DFT results

compound  space group  functional  formation energy per atom [eV per atom]
AuGd  Cmcm  r2SCAN  -0.88